Computed values

rVV10 gives cesium silver yttrium chloride (CsAg2YCl6) (space group R-3) a formation energy of -1.67 eV per atom.

GGA-PBEsol gives potassium lithium telluride (KLiTe) (space group P4/nmm) (remark: without LO-TO splitting) a highest zone-center phonon of 339 cm⁻¹.

PET-MAD-S 1.6 (machine-learned potential) predicts that K2CaMgF6 (space group Fm-3m) has a lowest optical phonon at the zone centre (negative if imaginary) of -66.75 cm⁻¹.

GGA-PBEsol predicts that Sr3NF3 (space group Pm-3m) has a calculated smallest direct gap of 1.139 eV.

HSEsol gives the Hf-Ag-Au compound HfAg2Au (space group I4/mmm) a density of states within about 0.2 eV of the Fermi level of 0.419 states/eV per atom and a mean Fermi velocity of 5.572 10⁵ m/s.

r²SCAN predicts that copper gallium chloride (CuGaCl4) (space group I-4) (under biaxial strain of -2% in the (001) plane) has a static dielectric constant of 4.9.

vdW-DF3-opt1 gives LaInF6 (space group Fm-3m) a formation energy of -3.38 eV per atom.

GGA-PBEsol predicts that β-YDS (space group C2/m) has a mean distance from Y to its 6 nearest neighbours of 2.258 Å.

GGA-PBEsol predicts that Ti3HfSi2C6 (space group P3m1) (under biaxial strain of -0.75% in the (0001) plane) (remark: doubtful) has a mean electronic relative permittivity of 17.53 and a long-wavelength refractive index (mean over directions) of 4.187.

BLYP gives hafnium tungsten nitride (HfW2N) (space group Cmmm) a volume of 15.3 Å³ per atom.

r²SCAN gives InAlSe2 (space group C2/m) a formation energy of -0.78 eV per atom.

GFN1-xTB (tight binding) predicts that wurtzite BeTe (space group P63mc) (+2.4% biaxial strain in the (0001) plane) has a volume of 22.3 Å³ per atom.